Y2TiAlO6 [Fm-3m] by SevenNet-0 (machine-learned potential) -> ΔE_f -3.07 eV per atom